{"formula": "polar orthorhombic ZrO2 (space group Pca2_1) with 6.25% of the cations replaced by Sc and 3.12% of the anions replaced by H", "case": "no applied stress, random alloy modelled by one Zr30Sc2O62H2 SQS, single-domain, axis convention: 1 the longest axis, 3 parallel to P on the fluorite-referenced branch", "xc": "r2SCAN+rVV10", "remark": "not checked against measurements", "C44 [GPa]": 83, "C55 [GPa]": 86, "C66 [GPa]": 120}
{"formula": "hydroxylated (001) surface of anatase TiO2 with 4.7 terminal OH groups per nm²", "case": "surface O atom (bonded to H and 2 Ti; 0.9 Å below the adsorbate-free surface's top heavy atom) beside reacted MeSO3H (split into CH3O3S (on Ti) and H (on O)), adsorption density 0.78 nm⁻²", "xc": "r2SCAN+rVV10", "remark": "the real surface's full reconstruction is left out; other products may be lower", "bonded O–H distance [angstrom]": 0.97, "shortest O–Ti bond [angstrom]": 1.95, "length of the longest oxygen–titanium bond [angstrom]": 2.49}
{"formula": "HfO2", "sg": "Pca21", "case": "Sr on Hf's site, charge -1, spin 1/2, about C1 symmetry, nucleus: Hf with 7 O at 2.01 to 2.32 Å, 2.08 Å from the atom with the most spin", "xc": "DD-PBE0 on HSE06 geometries", "remark": "this charge is never the stable one; the electron may be partly the host's own", "site spin magnetisation (Voronoi-cell integration) [electrons]": -0.011}
{"formula": "oxygen vacancy (V_O) in amorphous indium zinc oxide with In:Zn = 1:2", "case": "156-atom supercell, sample 5", "xc": "DD-PBE0 + transition-state theory with r2SCAN prefactors", "remark": "a learned potential made the glass; not checked against measurements; corrected for the glass's own relaxation", "log10 of the defect diffusion coefficient in cm²/s for charge state +2 at 100 °C": -19.9, "log10 of the defect diffusion coefficient in cm²/s for charge state +2 at 200 °C": -15.6, "log10 of the defect diffusion coefficient in cm²/s for charge state +2 at 300 °C": -12.9, "log10 of the defect diffusion coefficient in cm²/s for charge state +2 at 400 °C": -11.0}
{"formula": "a perfect crystal of L12 Al3Sc", "case": "pulled normal to (111) at 0 K with the lateral lattice held and no shear, in its smallest cell, which allows no slip, tension positive", "xc": "DFT (PBEsol)", "axial stress at an applied strain of 30% [GPa]": 15.6}
{"formula": "gas-phase dissociative ionization e⁻ + Mo(CO)5(NMe3) → Mo(CO)5 + NMe3⁺ + 2 e⁻", "xc": "ωB97M-V//ωB97X-D3(BJ)", "remark": "not checked against measurements", "thermochemical threshold at 0 K [eV]": 9.02}
{"formula": "RhCl(CO)2* dissociation to Rh(CO)2* + Cl* on Cl/Rh(211) with an initial coverage of 5.6 Cl atoms/nm²", "case": "cell cross-section 1.07 nm^2", "xc": "harmonic transition-state theory on r2SCAN+rVV10//rev-vdW-DF2", "remark": "the same calculation in rev-vdW-DF2 missed its lab check on clean surfaces' barriers; the layer rearranges into a higher form than its reference, and a lower one may exist; no saddle, and the path may rise further; the slab's lower magnetic state isn't used; may be too fast, as any rise to the separated fragments isn't counted", "log10 of the forward rate constant in s⁻¹ at 200 °C": 9.1, "log10 of the forward rate constant in s⁻¹ at 300 °C": 9.7, "log10 of the forward rate constant in s⁻¹ at 400 °C": 10.1}
{"formula": "a-In-Ga-O (cation ratio In:Ga = 1:1)", "case": "Ga atom (bonded to 4 O; 3.71 Å from the defect) at an O vacancy holding two H (charge +2; as one H on metal and a hydroxyl; the missing O was bonded to 2 In and 1 Ga; nearest metals Ga at 1.8 Å, In at 2.3 Å, In at 2.9 Å, In at 3.7 Å and Ga at 3.7 Å)", "xc": "HSE06 on r2SCAN geometries", "remark": "such values missed their lab check; a learned potential made the glass; the sign means little, as η is near 1", "C_Q(⁷¹Ga) [MHz]": 18.8}
{"formula": "amorphous phase of In-Ga-Zn-O with 4:1:1 cation stoichiometry", "case": "In atom (bonded to 6 O at 2.08 to 2.29 Å), pristine, quenched model 5", "xc": "r2SCAN meta-GGA", "remark": "such values missed their lab check, which had only other elements; a learned potential made the glass", "¹¹⁵In quadrupolar coupling constant C_Q [MHz]": -122, "EFG asymmetry parameter η": 0.55}
{"formula": "corundum (aluminum oxide)", "case": "Re-on-Al substitution (Re_Al), overall spin moment 1 μB when the defect charge is -3, 0 μB when it is -4", "xc": "DD-r2SCAN", "remark": "one charge is never the lowest (negative U); an unsure charge correction; such values missed their lab check", "vertical PL energy, conduction band electron captured by the defect at q = -3 [eV]": 0.62, "vertical absorption energy for exciting an electron from the defect at charge -4 to the conduction band [eV]": 3.34, "photon energy of vertical emission on hole capture at charge -4, if radiative [eV]": 6.81, "vertical photoionisation energy for hole release from charge state -3 [eV]": 9.53}
{"formula": "a 6-layer stack of WS2 in AbA BcB CaC BcB AbA BcB stacking", "case": "sites lettered from the bottom, anions in capitals", "xc": "DFT-LDA", "remark": "not checked against measurements; the LDA lacks long-range dispersion", "interlayer E_bind (per interface) [meV Å⁻²]": 12.09}
{"formula": "SiC", "sg": "P63mc", "case": "Sc on Si's site at the C core of the basal 90° Shockley partial, 4H polytype, Burgers vector 1/3⟨1-100⟩, line along ⟨11-20⟩, glide plane (0001), core structure: glide set, with the single-period reconstruction, one defect per 12.3 Å of line", "xc": "r2SCAN meta-GGA", "nearest-neighbor distance of Sc at the dislocation core, charge state -1 [angstrom]": 2.05, "Löwdin Q(Sc), core site, charge state -1 [e]": 1.01, "distance of the lowest-energy site from the dislocation core centre, charge state -1 [angstrom]": 1.7, "excess Voronoi volume of its most stable site in the clean dislocation core, for charge state -1 [%]": 2.1}